{"formula": "SeTeW", "case": "2D sheet, -2% in-plane biaxial strain", "xc": "PBE", "remark": "doubtful", "E_vac − E_CBM [eV]": 3.83}
{"formula": "Br6Cu2Re", "case": "2D sheet", "xc": "LDA", "E_vac − E_CBM [eV]": 5.57}
{"formula": "CdCl6Si", "case": "2D sheet", "xc": "HSE06+D3(BJ)", "E_vac − E_CBM [eV]": 3.40}
{"formula": "Pt3SeS5", "case": "sheet", "xc": "PBE", "remark": "doubtful", "E_vac − E_CBM [eV]": 4.65}
{"formula": "zirconium diselenide", "case": "2D sheet", "xc": "LDA", "E_vac − E_CBM [eV]": 5.39}
{"formula": "ZnCdCl4", "case": "sheet", "xc": "PBEsol", "E_vac − E_CBM [eV]": 3.65}
{"formula": "MoSSe", "case": "sheet, +1% biaxial strain in its plane", "xc": "r²SCAN", "remark": "doubtful", "E_vac − E_CBM [eV]": 4.74}
{"formula": "GeSb2Te4", "case": "sheet, +1.5% biaxial strain in its plane", "xc": "PBE", "remark": "doubtful", "E_vac − E_CBM [eV]": 4.48}
{"formula": "Ga2SSe", "case": "2D sheet", "xc": "MS2", "remark": "doubtful", "E_vac − E_CBM [eV]": 3.54}
{"formula": "CdI2", "case": "sheet", "xc": "HSE06", "E_vac − E_CBM [eV]": 3.61}
{"formula": "indium monoselenide", "case": "2D sheet", "xc": "PBEsol+D3(BJ)", "E_vac − E_CBM [eV]": 4.20}
{"formula": "HfSSe", "case": "2D sheet, +3.2% uniaxial strain along the shortest lattice vector, other dimensions fixed", "xc": "PBEsol", "remark": "doubtful", "E_vac − E_CBM [eV]": 4.96}
{"formula": "MgSn5O6", "case": "sheet", "xc": "PBE", "remark": "doubtful", "E_vac − E_CBM [eV]": 1.88}
{"formula": "SbVC2", "case": "sheet", "xc": "r²SCAN", "remark": "doubtful", "E_vac − E_CBM [eV]": 5.39}
{"formula": "VReS4", "case": "sheet, +1.5% uniaxial strain along a shortest lattice vector", "xc": "r²SCAN", "E_vac − E_CBM [eV]": 4.71}
{"formula": "titanium disulfide", "case": "2D sheet, with the lattice vectors of SnS2", "xc": "HSE06", "E_vac − E_CBM [eV]": 5.36}
{"formula": "lead selenide", "case": "2D sheet, -1% in-plane biaxial strain", "xc": "HSE06", "E_vac − E_CBM [eV]": 2.89}
{"formula": "aluminum chloride", "case": "2D sheet", "xc": "HSE06@PBE", "E_vac − E_CBM [eV]": 1.97}
{"formula": "MnBi2Te4", "case": "sheet", "xc": "PBEsol", "E_vac − E_CBM [eV]": 4.16}
{"formula": "As2S3", "case": "sheet", "xc": "PBEsol", "E_vac − E_CBM [eV]": 3.82}
{"formula": "AsBiSeTe2", "case": "2D sheet", "xc": "WC", "E_vac − E_CBM [eV]": 4.45}
{"formula": "Al2SSe", "case": "2D sheet", "xc": "r²SCAN", "E_vac − E_CBM [eV]": 3.86}
{"formula": "BiSbSe4Sn", "case": "2D sheet", "xc": "HSE06@PBE", "remark": "doubtful", "E_vac − E_CBM [eV]": 4.87}
{"formula": "SnSe2", "case": "sheet, +0.5% biaxial strain in its plane", "xc": "RPBE", "E_vac − E_CBM [eV]": 4.92}
{"formula": "Mg2SSe6Sn", "case": "2D sheet", "xc": "r2SCAN+D3(BJ)", "remark": "doubtful", "E_vac − E_CBM [eV]": 4.64}
{"formula": "HgNbS2Se", "case": "2D sheet", "xc": "HSE06@PBE", "E_vac − E_CBM [eV]": 4.24}
{"formula": "HfS4Ti", "case": "2D sheet, with the lattice vectors of HfTiSe4", "xc": "PBEsol", "E_vac − E_CBM [eV]": 5.65}
{"formula": "AlGaIn4S6", "case": "2D sheet, with the lattice vectors of AlIn4GaSe6", "xc": "PBE", "remark": "doubtful", "E_vac − E_CBM [eV]": 4.91}
{"formula": "Bi2Ga4Se6Te3", "case": "2D sheet, with the lattice vectors of Bi2Sb4Se6Te3", "xc": "r²SCAN", "E_vac − E_CBM [eV]": 5.56}
{"formula": "PtSe8Sn2Zr", "case": "2D sheet, +2.25% in-plane biaxial strain", "xc": "PBEsol", "E_vac − E_CBM [eV]": 5.60}
{"formula": "SSeV", "case": "2D sheet, +1% in-plane biaxial strain", "xc": "PBE+U", "remark": "doubtful", "E_vac − E_CBM [eV]": 6.27}
{"formula": "Bi2GeSeTe3", "case": "2D sheet", "xc": "rVV10", "remark": "doubtful", "E_vac − E_CBM [eV]": 4.26}